Computed values

the aqueous cleavage of the B-N bond of B(OH)2-NHSiH3 (a cluster model of SiBN) by OH⁻, 3 further explicit waters, etchant at 1 mol/L, associative path; DLPNO-CCSD(T)/CBS//B3LYP-D4 plus ωB97M-V/SMD solvation (remark: this method missed its lab check); Gibbs energy barrier at 25 °C (largest rise from the reactants or any minimum reached first): 64.5 kJ/mol; log10 of the Eyring rate per bond in s⁻¹ (25 °C, 1 mol/L of etchant): 1.5
aqueous Ge–N bond cleavage by H2O2 (O–O bond intact) in the Ge(OH)3-NH2 cluster model of an oxidized germanium nitride surface, 3 further explicit waters, etchant at 1 mol/L, an alternative to the lowest path found, associative path; r²SCAN-D4/SMD//B3LYP-D4 (remark: this method missed its lab check); Gibbs energy barrier at 25 °C (largest rise from the reactants or any minimum reached first): 43.1 kJ/mol
aqueous reaction of water with the GeO2 model cluster Ge(OH)3-OGe(OH)3 that breaks the Ge–O bond, 3 further explicit waters, in pure water, associative path; ωB97M-V/SMD//B3LYP-D4 (remark: this method missed its lab check); Gibbs energy barrier at 25 °C (largest rise from the reactants or any minimum reached first): 49.2 kJ/mol; log10 of the Eyring rate per bond in s⁻¹ (25 °C, in pure water): 4.2
Ge-Ge bond oxidation by HO2⁻ in water (Ge cluster model Ge(GeH3)F2-GeH3), 3 further explicit waters, etchant at 1 mol/L, multistep oxidation; PBE0-D3(BJ)/SMD//B3LYP-D4 (remark: this method missed its lab check; ωB97M-V's barriers for Ge and SiGe are far above those from measured etch rates); Gibbs energy barrier at 25 °C (largest rise from the reactants or any minimum reached first, even off the path): 66.3 kJ/mol; log10 of the Eyring rate per bond in s⁻¹ (25 °C, 1 mol/L of etchant): 1.2
H3O⁺-assisted hydrolysis of Si(OH)3–NHSi(CH3)3 (a cluster mimicking SiCN) at the Si–N bond in water, 3 further explicit waters, etchant at 1 mol/L, associative path; PBE0-D3(BJ)/SMD//B3LYP-D4 (remark: this method missed its lab check; ωB97M-V's Si-N barriers are far below those from measured etch rates); Gibbs energy barrier at 25 °C (largest rise from the reactants or any minimum reached first): 41.4 kJ/mol; log10 of the Eyring rate per bond in s⁻¹ (25 °C, 1 mol/L of etchant): 5.5
cleavage of the Si–Br bond in the SiH(SiH3)2–Br cluster model of halogen-etched silicon by OH⁻ in aqueous solution, 3 further explicit waters, etchant at 1 mol/L, direct path with no adduct; LC-ωPBE-D3(BJ)/SMD//B3LYP-D4 (remark: this method missed its lab check; rough, as its top isn't a saddle); Gibbs energy barrier at 25 °C (largest rise from the reactants or any minimum reached first): 37.5 kJ/mol; log10 of the Eyring rate per bond in s⁻¹ (25 °C, 1 mol/L of etchant): 6.2
H3O⁺-assisted cleavage of the Ge–O bond by HF in water for the Ge(OH)3-OGeH3 cluster model of GeO2, 3 further explicit waters, etchant at 1 mol/L, its parts already together, an alternative to the lowest path found, associative path; ωB97M-V/SMD//B3LYP-D4 (remark: this method missed its lab check); Gibbs energy barrier at 25 °C (largest rise from the reactants or any minimum reached first): 37.9 kJ/mol
aqueous F⁻ attack on cluster-modeled low-k organosilicate (SiF3-CH3) with Si-C bond rupture, 1 further explicit water, etchant at 1 mol/L, associative path; r²SCAN-D4/SMD//B3LYP-D4 (remark: this method missed its lab check; with so few waters the separated reactants lie too high, so the etchant seems too reactive); Gibbs energy barrier at 25 °C (largest rise from the reactants or any minimum reached first): 115.3 kJ/mol; log10 of the Eyring rate per bond in s⁻¹ (25 °C, 1 mol/L of etchant): -7.4
the aqueous oxidation of the Si-Si bond of Si(SiH3)(PH2)(OH)-SiH3 (a cluster model of silicon with phosphorus) by H2O2, 3 further explicit waters, etchant at 1 mol/L, multistep oxidation; ωB97M-V/C-PCM//B3LYP-D4 (remark: this method missed its lab check); Gibbs energy barrier at 25 °C (largest rise from the reactants or any minimum reached first): 118.0 kJ/mol; log10 of the Eyring rate per bond in s⁻¹ (25 °C, 1 mol/L of etchant): -7.9
splitting of the Si(OH)-Si bond by HF2⁻ at a (111)-type corner atom of a water-solvated ten-atom silicon cage with dangling bonds saturated by hydrogen, 3 further explicit waters, etchant at 1 mol/L, associative path; r²SCAN-D4/SMD//B3LYP-D4 (remark: this method missed its lab check); Gibbs energy barrier at 25 °C (largest rise from the reactants or any minimum reached first): 62.7 kJ/mol; log10 of the Eyring rate per bond in s⁻¹ (25 °C, 1 mol/L of etchant): 1.8
the aqueous cleavage of the Si-O bond of Si(OH)3-OSiF3 (a cluster model of SiO2) by HF2⁻, 3 further explicit waters, etchant at 1 mol/L, associative path; LC-ωPBE-D3(BJ)/SMD//B3LYP-D4 (remark: this method missed its lab check); Gibbs energy barrier at 25 °C (largest rise from the reactants or any minimum reached first): 37.0 kJ/mol; log10 of the Eyring rate per bond in s⁻¹ (25 °C, 1 mol/L of etchant): 6.3
aqueous cleavage of the Si-O bond of SiF3-OAs(OH)2 (a cluster model of arsenic-doped oxide) by water (helped by H3PO4), 3 further explicit waters, etchant at 1 mol/L, associative path; ωB97M-V/C-PCM//B3LYP-D4 (remark: this method missed its lab check); Gibbs energy barrier at 25 °C (largest rise from the reactants or any minimum reached first): 49.3 kJ/mol; log10 of the Eyring rate per bond in s⁻¹ (25 °C, 1 mol/L of etchant): 4.2